According to HSE06, F on O's site next to Nb on Zr's site in monoclinic ZrO2 (space group P21/c) (charge +1, spin 1/2, on the O site with 3 Zr at a mean 2.09 Å, about C1 symmetry, nucleus: Zr with 7 O at 2.05 to 2.26 Å, 3.4 Å from the atom with the most spin) (remark: hardly checked against measurements for such a metal; the isotropic part is numerically unsure by about 3 MHz; the isotropic part lacks core polarization) has a principal ⁹¹Zr hyperfine value (smallest in size) of -9.42 MHz, a principal ⁹¹Zr hyperfine value (middle in size) of -10.4 MHz and a principal ⁹¹Zr hyperfine value (largest in size) of -11.8 MHz.